Simulation summary

| Compound | Symmetry | Case | Method | Remark | Result |
|---|---|---|---|---|---|
| La₆As₂SbBi₃ | C2/m | - | GGA-PBEsol | - | density of states N(E) averaged over approximately E_F ± 0.4 eV 0.239 states/eV per atom; shear modulus (VRH average) 31.95 GPa; E_VRH 81.17 GPa; polycrystalline Poisson's ratio ν (Hill average) 0.270; speed of sound (longitudinal, polycrystalline) 3.714 km s⁻¹; aggregate shear-wave velocity V_S 2.084 km s⁻¹ |
| Ga₂AlB₂As₅ | R3m | - | r²SCAN | - | effective mass of electrons 0.22 m_0 |
| NiPdAg₂O₄ | P2/m | (001)-plane biaxial strain: +2% | r2SCAN+rVV10 | - | E_strain 5.505 meV per atom; average in-plane stress (σ_xx + σ_yy)/2 (tensile > 0) 3.554 GPa |
| Ca₃GeO₅ | P-43m | - | r2SCAN+D3(BJ)-ATM | - | effective mass of electrons 0.43 m_0 |
| NaO | P63/mmc | - | AM05 | - | softest optical mode frequency at q = 0 (negative if unstable) 91.23 cm^-1; average high-frequency dielectric constant 2.633; long-wavelength refractive index n_∞ averaged over polarisation directions 1.623; birefringence Δn (n_e − n_o) 0.165 |
| Sc₂Te | P6₃mc | - | HSE | without LO-TO splitting | ω_max(Γ) 250 cm^-1 |
| hexagonal Ta₂N | P-31m | - | HSE | without LO-TO splitting | ω_max(Γ) 633 cm^-1 |
| CaAuCu₄ | F-43m | - | GGA-PBEsol | - | room-temperature resistivity 11.8 micro-ohm cm |
| SrCaY2Au4Zn4 | C2/m | -2.4% biaxial strain in the (001) plane | HISS | - | atomic volume 22.2 Å³/atom |
| SnZnTe₂ | P3m1 | - | r2SCAN+rVV10 | - | unit cell dimension a 4.276 Å; lattice parameter c 16.78 Å; density 5.490 g/cc; ⟨d_NN⟩ 2.703 Å |
| Y₂CuO₂ | I4/mmm | lattice parameters set to Y₂AuO₂ values | HSE | - | calculated band-gap energy 0.00 eV |
| Sc₄S₄TeSe | Imm2 | - | mTASK | doubtful | m_h* (harmonic average over directions) 4.016 m_0 |
| IrCu₂Ga | P4/mmm | - | BLYP | - | density of states N(E) averaged over approximately E_F ± 0.2 eV 0.272 states/eV per atom; mean Fermi velocity ⟨v_F⟩ 6.414 10⁵ m/s |
| Pb₆SnS₇ | R-3m | - | r²SCAN | - | ΔE_f -0.65 eV per atom |
| ordered Zr₀.₅Ti₀.₅Te₂ | P2/m | sheared by +3.6% between the [010] and [100] axes | r2SCAN+D3(BJ) | - | E_strain 1.814 meV per atom; shear stress 0.571 GPa |
| TaMoAs2 | Imm2 | +2% biaxial strain in the (100) plane | GGA-PBEsol | - | density of states N(E) averaged over approximately E_F ± 0.2 eV 0.388 states/eV per atom; mean Fermi velocity ⟨v_F⟩ 4.447 10⁵ m/s; Drude plasma energy ħω_p averaged over directions 3.587 eV; ρ × λ (directional average) 18.41 10⁻¹⁶ Ω m²; E_strain 12.23 meV per atom; average in-plane stress (σ_xx + σ_yy)/2 (tensile > 0) 5.828 GPa |